Calculated properties

r2SCAN predicts that Ba<sub>2</sub>SrGa<sub>2</sub>Al<sub>3</sub> in P6<sub>3</sub>/mmc has a mean Bader effective charge Q<sub>B</sub> of Ba of 1.02 e, a mean Bader effective charge Q<sub>B</sub> of Sr of 1.31 e, a mean Bader effective charge Q<sub>B</sub> of Ga of -1.60 e and a mean Bader effective charge Q<sub>B</sub> of Al of -0.05 e.
r2SCAN predicts that Sc<sub>2</sub>Pt<sub>2</sub>Zn<sub>15</sub> in R-3m has a mean Bader effective charge Q<sub>B</sub> of Sc of 1.59 e, a mean Bader effective charge Q<sub>B</sub> of Pt of -1.09 e and a mean Bader effective charge Q<sub>B</sub> of Zn of -0.07 e.
r2SCAN gives Pd2Ag in I4/mmm a mean Bader effective charge Q<sub>B</sub> of Pd of -0.06 e and a mean Bader effective charge Q<sub>B</sub> of Ag of 0.13 e.
r²SCAN+rVV10 gives KAc<sub>5</sub>Se<sub>8</sub> in I-4 a mean Bader effective charge Q<sub>B</sub> of K of 0.78 e, a mean Bader effective charge Q<sub>B</sub> of Ac of 1.99 e and a mean Bader effective charge Q<sub>B</sub> of Se of -1.34 e.
r2SCAN predicts that Ca<sub>2</sub>Cu<sub>4</sub>ZnSi<sub>3</sub> in P-4m2 has a mean Bader effective charge Q<sub>B</sub> of Ca of 1.39 e, a mean Bader effective charge Q<sub>B</sub> of Cu of -0.45 e, a mean Bader effective charge Q<sub>B</sub> of Zn of 0.08 e and a mean Bader effective charge Q<sub>B</sub> of Si of -0.36 e.
r2SCAN predicts that V2RhIr3 in Cmmm has a mean Bader effective charge Q<sub>B</sub> of V of 1.30 e, a mean Bader effective charge Q<sub>B</sub> of Rh of -0.25 e and a mean Bader effective charge Q<sub>B</sub> of Ir of -0.78 e.
r²SCAN+U gives NiTi<sub>2</sub>O<sub>2</sub>(PO<sub>4</sub>)<sub>2</sub> in P2<sub>1</sub>/c a mean Bader effective charge Q<sub>B</sub> of Ni of 1.41 e, a mean Bader effective charge Q<sub>B</sub> of Ti of 2.42 e, a mean Bader effective charge Q<sub>B</sub> of P of 3.91 e and a mean Bader effective charge Q<sub>B</sub> of O of -1.41 e.
r²SCAN+rVV10 predicts that GeIr2Se5 in P2/m has a mean Bader effective charge Q<sub>B</sub> of Ge of 0.86 e, a mean Bader effective charge Q<sub>B</sub> of Ir of 0.14 e and a mean Bader effective charge Q<sub>B</sub> of Se of -0.23 e.